DFT results

We ran DFT-r2SCAN on a Sr_Ba center in ZnCaBa in #123 (dopant: Sr, 12.5%) and found that its density of states within about 0.4 eV of the Fermi energy is 0.851 states/eV per atom.
We ran DFT-r2SCAN on IrFe7 in #139 and found that its density of states within about 0.4 eV of the Fermi energy is 0.653 states/eV per atom, its spin polarization around the Fermi energy is -49.61 % and its maximum local spin moment is 2.871 Bohr magnetons.
We ran r2SCANh on PdBaCl4 in #60 and found that its calculated widest DOS gap near the Fermi level EF is 2.836 eV and its calculated energy gap between occupied and unoccupied states is 2.521 eV.
When an Ag_Pt center in PtS in #131 (1 out of 16) is calculated with SCAN (remark: doubtful: it includes the strain energy of another functional's geometry), the ΔE_sub is 1.4 eV.
We ran DFT-PBEsol on the (110) surface of HoAsO4 in I41/amd (10.0 Å film) and found that its average distance from each atom to its closest neighbor is 1.794 Å, its film thickness (nucleus to nucleus) is 9.409 Å and its minimum nearest-neighbour distance is 1.691 Å.
We ran DFT-r2SCAN on the (11-20) facet of BiIn5Ag2Ni2 in #156 (t_film = 9.0 Å) and found that its specific surface energy is 0.5 J m-2.
In experiments on ZrV2O7 (Pa-3), the optical gap is 2.05 eV (ceramic, 298 K, UV-vis absorption). When ZrV2O7 in Pa-3 is calculated with DFT-HSE06, the calculated widest DOS gap near the Fermi level EF is 4.136 eV and the calculated energy gap between occupied and unoccupied states is 4.136 eV.
We ran DFT (LDA) on Ti5In4Al in P4/mmm (remark: doubtful: it includes the strain energy of another functional's geometry) and found that its ΔEf is -0.3 eV atom⁻¹.
When the (110) facet of chalcopyrite Ga0.5Al0.5As (t_film = 14.0 Å) is calculated with HISS+SOC, the calculated band gap is 1.7 eV.
We ran PET-OMat-S (machine-learned potential) on GeSi3C3Sn in #38 and found that its volume per atom is 14 Å3/atom.
When a neutral V_In center (next to 2 As and 2 Sb) in Ga3In2AsSb4 in #44 (vs. pure elements, 30 atoms/cell) is calculated with PET-OMat-S (machine-learned potential), the defect formation energy is 2.3 eV.
We ran DFT-PBEsol on Al2AgNaSe4 in #82 (remark: doubtful: the cell and its end members may not have kept one structure) and found that its ΔH_mix relative to AgAlSe2 (I-42d) and NaAlSe2 (I-42d) is 17.15 meV/atom.
We ran DFT-r2SCAN on a neutral V_Na center in RuSr3NaO6 in #167 (44 atoms per supercell) (remark: not the ground state; doubtful: two programs disagree under PBEsol) and found that its M_tot per cell is 11 Bohr magnetons.
When Zn4Pt5Fe in #123 is calculated with DFT-PBEsol, the bulk elastic modulus is 208 GPa.
We ran DFT-r2SCAN on the (10-10) surface of ZrIrP in P-62m (22.1 Å film) and found that its average distance from each atom to its closest neighbor is 2.473 Å, its film thickness (nucleus to nucleus) is 21.12 Å and its minimum nearest-neighbour distance is 2.284 Å.
We ran DFT-r2SCAN on GaCu2La2 in #12 and found that its density of states within about 0.4 eV of the Fermi energy is 0.804 states/eV per atom.
When a neutral Hf vacancy (site 5 of 5) in Hf5ZrC3N3 in P3m1 (36-atom cell, from the pure elements) is calculated with DFT-HSE06 (remark: doubtful: it includes the strain energy of another functional's geometry), the defect formation energy is 2.9 eV.
We ran DFT-r2SCAN on ordered NbAs0.25P0.75 in #6 and found that its a is 6.741 Å, its lattice constant b is 3.367 Å and its cell length c is 12.03 Å.
When the (10-10) facet of SnCu3 in #194 (t_film = 4.8 Å) is calculated with DFT-HSE06 (remark: doubtful: it includes the strain energy of another functional's geometry), the specific surface energy is 0.8 J m-2.
We ran sX-LDA on ScGaN2 in R-3m and found that its calculated band gap is 2.4 eV.
When Sn substituting for In in Ti2InN in R-3m (1 in 7) is calculated with DFT-PBEsol, the ΔE_sub is 0.0 eV.
When a neutral V_La center in Rh9La2Sr in #166 (36 atoms per supercell) is calculated with SG4, the density of states within about 0.4 eV of the Fermi energy is 1.253 states/eV per atom.
When a neutral Al interstitial in La2CuAl3 in P63/mmc (36-atom cell, from the pure elements) is calculated with DFT-r2SCAN, the defect formation energy is 1.6 eV.
As measured, P3N5 (amorphous) has an optical gap of 5.1 eV (film, approximate value). When alpha-P3N5 in C2/c is calculated with r2SCANh, the calculated widest DOS gap near the Fermi level EF is 4.932 eV and the calculated energy gap between occupied and unoccupied states is 4.932 eV.
We ran HSE12s on a (110) thin film of Pd2Nb (~9 Å thick, outermost Nb replaced by Ti) and found that its E_vac − EF is 4.3 eV.
When the (11-20) facet of GaCrTaC in #164 (t_film = 6.0 Å) is calculated with DFT-PBEsol, the specific surface energy is 2.7 J m-2.
We ran r2SCAN+SOC on the (110) facet of Pt2TaMg in #123 (t_film = 12.1 Å) and found that its density of states within about 0.2 eV of the Fermi energy is 0.581 states/eV per atom.
We ran DFT-PBEsol on a (010) thin film of SiS2 (~12 Å thick, outermost S replaced by Se) and found that its IP is 6.3 eV.
We ran DFT (LDA) on a C_S center in 2H-NbS2 in #194 (1 out of 16) and found that its density of states within about 0.4 eV of the Fermi energy is 0.552 states/eV per atom.
We ran DFT-HSE06 on Cd2MgO3 in #9 and found that its a is 5.976 Å, its lattice constant b is 10.44 Å, its cell length c is 5.941 Å, its mass density is 5.621 g cm⁻³, its average distance from each atom to its closest neighbor is 2.046 Å and its lattice angle β of the conventional cell is 108.7 °.
When the (11-20) facet of AlNiPdHf in #187 (t_film = 10.4 Å) is calculated with HISS, the E_vac − EF is 4.4 eV.
When a Ru_Fe center in FeTa3S6 in #182 (1 out of 4) is calculated with DFT-r2SCAN (remark: doubtful), the ΔE_sub is -0.8 eV.